DFT results

1. W2NbTaSe8 in P3m1, No. 156, neutral Se monovacancy (site 1 of 8), 36-atom cell, from the pure elements: r²SCAN+rVV10 E_f 2.66 eV
2. SnGa2Ti5 in Fmmm, No. 69: DFT-LDA DOS within ~0.4 eV of E_F 1.283 states/eV per atom
3. Nb3ON2 in P4/mmm, No. 123: r2SCAN meta-GGA DOS within ~0.4 eV of E_F 0.438 states/eV per atom
4. Zr2PdAl in P4/mmm, (110) surface, 6.4 Å film: DFT-LDA work function Φ 3.69 eV
5. VMnAl2, (110) film, about 12 Å thick, with Si for the outermost Al: PBEsol+DMFT calculated band gap E_g 0.00 eV
6. Ba3W2O9 in R-3c, Gd substituting for Ba, 1 in 6: r2SCAN meta-GGA total magnetic moment per cell 6 μ_B, max. atomic spin moment m_s 6.887 μ_B
7. In3Ga2PSb4 in Imm2, (100) surface, 6.6 Å film: r2SCAN meta-GGA average nearest-neighbor distance 2.657 Å, vertical distance between the film's topmost and bottommost nuclei 5.191 Å, min. internuclear distance 2.353 Å
8. HfZr4Se7Te3 in P3m1, Br substituting for Se (site 7 of 7), 1 in 21: r²SCAN+D3(BJ) DOS within ~0.4 eV of E_F 0.268 states/eV per atom
9. Zn7Pt in Fm-3m, No. 225: DFT (PBEsol) bulk modulus B 123 GPa
10. RuSc4Mg3 in P4/mmm, No. 123, (110) slab, 6.8 Å film: BEEF-vdW DOS within ~0.2 eV of E_F 1.260 states/eV per atom
11. FeSrN2 in P21/c, No. 14: PET-OMat-S (machine-learned potential) cell volume per atom 14.5 Å³ per atom
12. GaNi3Mn in C2/c, No. 15, (010) slab, 12.9 Å film: r2SCAN meta-GGA work function Φ 4.23 eV
13. SrB4O7 in Pmn21, No. 31, H at the O position (site 3 of 4), 1 in 28: r²SCAN+D3(BJ)-ATM (remark: doubtful: it includes the strain energy of another functional's geometry) ΔE_sub 7.36 eV
14. Ga2Cu2Eu in P4/nmm, No. 129: PET-OMat-S (machine-learned potential) cell volume per atom 18.3 Å³ per atom
15. L10 CuAu in P4/mmm, No. 123, Sb at the Cu position, 1 in 16: BEEF-vdW DOS within ~0.4 eV of E_F 0.291 states/eV per atom
16. Co5Zr in F-43m, No. 216, neutral Co monovacancy (16-fold site), 24-atom cell: PBEsol+DMFT largest screened d-shell local moment in the paramagnetic phase 1.556 μ_B, largest instantaneous d-shell moment m_inst 1.844 μ_B
17. MgZn5O6 in C2/m, (100) surface, 6.4 Å film: DFT (PBEsol) CBM depth below vacuum 4.21 eV
18. SnGeSSe3 in P21/m, sheet, 2 layers: HSE12s CBM depth below vacuum 5.46 eV
19. Al2CuNiLa in P4/nmm, No. 129, (100) slab, 8.4 Å film: DFT (PBEsol) DOS within ~0.2 eV of E_F 0.705 states/eV per atom
20. NaAgGa2Se4 in I-4: HSE06 hybrid DFT calculated band gap E_g 2.07 eV
21. Zr5HfN5 in C2/m, No. 12: DFT (PBEsol) lowest zone-centre optic mode frequency (negative when imaginary) 146.1 cm-1
22. ReB2-type WB2 in P63/mmc, No. 194: r2SCAN meta-GGA DOS within ~0.2 eV of E_F 0.115 states/eV per atom
23. Y5Ni2Te in Fmmm, Se substituting for Te, 1 in 4: DFT (PBEsol) lattice parameter a 10.67 Å, b-axis lattice constant 10.68 Å, lattice constant c 13.07 Å, avg. dopant–NN distance (10 neighbors) 3.192 Å, relative change in mean atomic volume -1.169 %
24. RuAsSe in P21/c, No. 14, (010) slab, 9.1 Å film: r2SCAN meta-GGA surface energy 1.19 J m-2